Mo in Im-3m, No. 229, pair of substitutional tantalum (replacing molybdenum) and interstitial carbon atoms, 108-site cell, d_pair = 3.53 Å, 2 host neighbors in common, CN(C–Mo) = 6
functional: r2SCAN
remark: not checked against measurements
Eb (positive if bound): 0.051 eV

Ru in P63/mmc, No. 194, pair of substitutional manganese (replacing ruthenium) and interstitial hydrogen atoms, 96-site cell, d_pair = 3.30 Å, 3 host neighbors in common, CN(H–Ru) = 6
functional: PBEsol on rescaled r²SCAN geometries
remark: not checked against measurements; the functionals find different magnetic states
Eb (positive if bound): 0.018 eV